Calculated properties

compound & system & theory & remark & lattice constant along the armchair axis [Å] & lattice constant along the zigzag axis [Å] & thickness between its outer atomic planes [Å] & polar displacement of the metals along the armchair axis [Å] & electrostatic potential step (vacuum above minus below) [V] \\
\hline
an SnS-type monolayer of SnSiS2 (Si and S above, Sn and S below) & relaxed from a polar start & DFT (PBEsol) & not checked against measurements; another form is lower than the polar one & 4.431 & 3.611 & 2.70 & 0.533 & -1.063 \\